- diamond (C), defect pair of nitrogen at a substitutional site and sulfur at a substitutional site, charge +2, spin 1/2, about C3v symmetry, nucleus: S with 3 C at 1.68 Å and 1 N at 1.98 Å, part of the defect, 1.98 Å from the atom with the most spin: HSE06 (remark: the isotropic part lacks core polarization) isotropic component of the sulfur-33 hyperfine interaction 243 MHz, dipolar part T of the ³³S hyperfine tensor (A∥ = A_iso + 2T) 43.0 MHz